Simulation summary

With CCSD(T)//ωB97X-D3(BJ), we obtain for the Pd⁺ + I⁻ ion-pair channel in gas-phase electron–PdI collisions (remark: not checked against measurements) a 0 K thermochemical threshold energy of 7.33 eV.

Calculations on Fe in an interstitial position in beta-Si3N4 (total magnetic moment 3 μB for q = -1 and 2 μB for q = -2, metastable configuration at q = -2) with HISS yield a ΔQ in the one-dimensional configuration coordinate diagram (-1/-2) of 1.89 amu^½ Å and a largest atom displacement on changing charge state, -1/-2 of 0.27 angstrom.

Calculations on the aqueous conversion of [Ba(HPO4)(H2O)8] (capped square antiprismatic, singlet, ligand bound by 1 phosphoryl O, protonated at phosphoryl O) to [Ba(HPO4)(H2O)6] (dodecahedral, singlet, ligand bound by 1 phosphoryl O and 1 phosphoryl OH, protonated at coordinated phosphoryl O) (balanced by liquid water; ligand, in any protonation state: phosphate) with PBE0-D3(BJ)/SMD//B3LYP-D4 with no outer waters (remark: not checked against measurements) yield a Gibbs energy change under standard-state conditions at 25 °C of 8.9 kJ/mol.

Calculations on a free-standing (010) film of 6 cation layers cut from monoclinic (P21/c) Hf0.5Zr0.5O2 (Hf and Zr in alternate planes, with 1 × (O replaced by 2 Cl) on each face per 27 Å² cell) with r²SCAN+rVV10 (remark: not checked against measurements) yield a γ_surf (mean of both faces, relative to the crystal and free HCl and H2O at 0 K) of 1.25 J/m^2, an energy measured from bulk monoclinic (P21/c) and reservoirs of free HCl and H2O at 0 K of 344.7 meV per cation, a reaction energy relative to the bare film per O replaced by 2 Cl, consuming HCl and releasing H2O (negative if favorable) of -0.730 eV, an absolute value of the vacuum-level discontinuity across the film of 0.40 eV and an IP − IP_bare (each from the bulk valence band edge and averaged over both faces) of 0.20 eV.

Calculations on an isolated Sr⁰–Ta⁰ atom pair (most stable electronic state found, E = 0 for the dissociated atoms) with scalar-relativistic PBE0 (remark: not checked against measurements) yield an interaction energy at a separation of 0.8 Å of 575.6 eV, an interaction energy at a separation of 0.9 Å of 357.0 eV and an interaction energy at a separation of 1 Å of 225.4 eV.

With rev-vdW-DF2, we obtain for a cluster of 3 Ni atoms on α-cristobalite SiO2(101) with 4.9 surface F per nm² (lowest total energy among the structures sampled, no cluster-surface reaction) (remark: the same calculation in r2SCAN+rVV10 missed its lab check; an atom lies within the surface; rests on an intact structure that is metastable against reacting with the surface) an energy per metal atom referenced to the bulk phase of the metal of 2.73 eV.

With rev-vdW-DF2, we obtain for the reaction Pt(CH3)2(Cp)* → Pt(CH3)(Cp)* + CH3* on Si-terminated PtSi(011) (axes b < a < c) (remark: this method missed its lab check; the barrier may be far too high, as the path may not begin at the reactant's lowest pose) a barrier height from the adsorbed reactant to the transition state of 0.75 eV.

With rev-vdW-DF2, we obtain for the band of the symmetric N-C stretch of CH3 bonded to N (mixed with the rock of CH3 bonded to N; 3 modes per cell) at the reacting site after the step Si-H* + Hf(NMe2)4 → Si-Hf(NMe2)3* + HNMe2 on Si0.5Ge0.5(100)-(2×1):H (one H bonded to each dimer atom) (A_cell = 1.2 nm²) (remark: not checked against measurements; one random arrangement of the alloy; the product may have lower forms) an infrared intensity per cell for polarization perpendicular to the surface of 13 km/mol.

Calculations on a Zn atom (bonded to 4 O at 1.86 to 2.15 Å) in non-crystalline InGaZnO4 formed by cooling at 270 kelvin per picosecond (pristine structure from quench run 2) with LAK on r²SCAN geometries (remark: such values missed their lab check; a learned potential made the glass) yield a zinc-67 quadrupolar coupling C_Q of 31.6 MHz.

Calculations on Li migration by the vacancy mechanism in CoSi2 (Fm-3m) (on Si's site, paired with a vacancy of Si, rich limits set by the pure elements or spontaneous vacancies, ignoring other compounds) with DFT-r2SCAN (remark: this method missed its lab check; an upper bound; a lower path may be missing; diffusion in real samples may be far faster) yield an activation energy of diffusion with equilibrium vacancies, Co-rich of 3.26 eV and an activation energy of diffusion with equilibrium vacancies, Si-rich of 3.88 eV.

Calculations on the gas-phase reaction SiBr4 + HCOOH → SiBr3OCHO + HBr with r²SCAN-D4//ωB97X-D3(BJ) yield an enthalpy change from reactants to products at 298 K of -1.1 kJ/mol.

With r²SCAN+rVV10, we obtain for the reaction Ru(dmbd)(CO)3 → Ru(dmbd)(CO)2* + CO* (Ru(dmbd)(CO)3 = tricarbonyl(2,3-dimethylbutadiene)ruthenium) at a full inhibitor layer of butanal (bound by butanal → C4H7O* + ½ H2; 5.6 per nm²), less one molecule per cell, on clean (100)-oriented TiN surface (slab cell with a surface area of 1.78 nm²) (remark: not checked against measurements; a spectator ligand has slipped on or left its metal; a structure isn't fully relaxed) a ΔE_r for forming the adsorbed products from the non-interacting reactants of 1.13 eV.

With TASK, we obtain for face-centered cubic Li (remark: not checked against measurements) a G/A (ballistic) across (001) of 0.752 ×10¹⁵ S/m², a G/A (ballistic) across (110) of 0.795 ×10¹⁵ S/m², a G/A (ballistic) across (111) of 0.780 ×10¹⁵ S/m² and a mean ballistic G/A, averaged over all planes of 0.778 ×10¹⁵ S/m².

Calculations on a Cl atom (in ClSi; bonded to Si, and to Hf of the surface) of reacted SiCl2 (split into ClSi (on Hf and O) and Cl (on Hf)) on hydroxylated monoclinic HfO2(-111) surface (2.3 terminal OH/nm², 2.3 bridging OH/nm²) (surface concentration Γ = 0.76 nm⁻²) with r²SCAN on r²SCAN+rVV10 geometries (remark: other products may be lower) yield an initial-state Bader charge of Cl (no core hole) of -0.74 e, a q_Bader(Cl) with the core hole (hole charge included) of -0.01 e and an adsorbate's uptake of Bader electrons in response to core ionisation (overstates the charge transfer) of 0.23.

With DFT-r2SCAN, we obtain for Ge on Sc's site in cubic Sc2O3 (Ia-3) (on the 8a site with 6 O neighbours at a mean 2.12 Å) a nearest-neighbour Ge–O distance, charge state +1 of 1.94 angstrom and an off-centre displacement of the Ge atom at charge +1 of 0.00 angstrom.

Calculations on D8m Mo5Si3 (crystal structure from r2SCAN) with DFT-r2SCAN yield an a-axis ρ₀λ figure of merit in the constant-mean-free-path approximation of 15.2 ×10⁻¹⁶ Ω m², a product of bulk resistivity and electron mean free path for current along c, with constant mean free path of 17.7 ×10⁻¹⁶ Ω m² and a ρλ (constant λ, from direction-averaged σ) of 15.9 ×10⁻¹⁶ Ω m².